With HSE, we obtain for a (010)-oriented slab of Y3FeAg (ca. 8 Å thick, in the ordered crystal's own setting, outermost Ag sites occupied by Au) (remark: doubtful) a work function of 2.9 eV.
With HSE, we obtain for a (110) slab of MgZr3Ti2 (P4/mmm) (4.3 Å thick) a computed bandgap of 0.0 eV.
With HSE, we obtain for TaNb6In (Pm-3) a N(E) within ~0.4 eV of E_F of 0.762 states/eV per atom.
With HSE, we obtain for CaZnSe2 (Cmmm) a ρ of 3.586 g/cc, a mean distance to the closest neighbouring atom of 2.569 Å, a cell parameter a of 10.10 Å, a cell length b of 11.27 Å, a lattice parameter c of 4.286 Å and an average distance between Ca and its 4 nearest neighbours of 2.831 Å.
With GGA-PBEsol, we obtain for Cu2AlBSe4 (I-4) a computed smallest valence-to-conduction band gap at the same k-point of 1.379 eV.
With HSE, we obtain for cadmium on the silver site in chalcopyrite AgAlTe2 (1 out of 8) (remark: doubtful: it includes the strain energy of another functional's geometry) a substitution energy E_sub of 1.2 eV.
With PET-OMat-S (machine-learned potential), we obtain for a (101) slab of YbPb (P4/mmm) (8.3 Å thick) a surface energy σ of 0.6 J m-2.
Calculations on Hf substituting for Y in cubic Laves phase YCo2 (Fd-3m) (1 in 8) with LDA yield a N(E) within ~0.4 eV of E_F of 1.373 states/eV per atom, a spin polarisation near the Fermi level of -39.81 %, a net spin magnetic moment per cell of 11.03 Bohr magnetons and a maximum atom-resolved spin moment of 0.830 Bohr magnetons.
With GGA-PBEsol, we obtain for the (001) surface of PuB12 (Fm-3m) (3.7 Å film) a surface energy σ of 4.0 J m-2.
Calculations on Nb2Ru2CN (Imma) with HSE yield a S-wave velocity of the polycrystalline material of 4.454 km s⁻¹ and an elastic Debye temperature θ_D of 644.7 K.
Calculations on a (100) slab of Y2IrGe (P21/m) (10.7 Å thick) with PET-OMAD-S (machine-learned potential) yield a surface energy σ of 1.1 J m-2.
With HSEsol+SOC, we obtain for a (10-11)-oriented slab of LaZn2As2 (ca. 10 Å thick, in the ordered crystal's own setting, outermost Zn sites occupied by Ga) a computed bandgap of 0.0 eV.